Simulation summary

| Crystal | Space group | Case | Method | Remark | net magnetization [μB per atom] |
|---|---|---|---|---|---|
| MoTeS4 | P2/m | +1% biaxial strain in the (100) plane | HSE06 | - | 0.33 |
| CdCoSnSe4 | I-4 | - | r2SCAN | not the ground state | 0.43 |
| NiPd8Pt | Cmmm | - | PBEsol | doubtful | 0.26 |
| Gd2Si2O7 | C2/m | - | DD-RSH-CAM | - | 1.27 |